First-principles data

DFT-LDA run on orthorhombic W₂IrPt (Pmm2), under biaxial strain of -2.25% in the (100) plane finished: calculated band gap = 0.00 eV
HSE06 hybrid DFT run on cubic BaTiO3 (Pm-3m) finished: calculated band gap = 3.09 eV; vs experiment: band gap = 3.41 eV (thermal gap from high-temperature equilibrium conductivity (above 600 C), conductivity minimum vs PO2)
GW (G0W0 from PBE) run on InGaAlP3 (Cm) finished: calculated band gap = 2.19 eV
PW91 run on B1 GaN, under biaxial strain of -3% in the (001) plane finished: calculated band gap = 0.28 eV; vs experiment: unstrained GaN (hexagonal): band gap = 3.51 eV (direct, extrapolated to 0 K)
HSE06@PBE run on GeSi3O8 (C2/m), +2% biaxial strain in the (100) plane finished: calculated band gap = 5.51 eV
HSE06+D3(BJ) run on triclinic Ag₂MgHgAs₂S₆ (P1), under uniaxial strain of +0.75% in the [100] direction finished: calculated band gap = 2.39 eV
PBEsol+U run on monoclinic Cu₂CdSnO₄ (C2/m), under biaxial strain of +1% in the (001) plane finished: calculated band gap = 0.41 eV
MS2 run on monoclinic InAl₂GaPAs₃ (Pm), +1.5% biaxial (001) strain at constant perpendicular cell length finished: calculated band gap = 1.40 eV
TPSS run on orthorhombic Sc₃Co₂Si₃ (Cmcm), external pressure of 10 GPa finished: calculated band gap = 0.00 eV
HSE06 hybrid DFT run on trigonal SnO₂ (P-3m1) finished: calculated band gap = 2.96 eV; vs experiment: SnO2 (rutile, P42/mnm): band gap = 3.7 eV
r2SCAN meta-GGA run on orthorhombic ZrVP (Pnma) finished: calculated band gap = 0.00 eV
HSE06@PBE run on tetragonal PbAl₂HfO₆ (P4/mmm), external pressure of 6 GPa finished: calculated band gap = 3.45 eV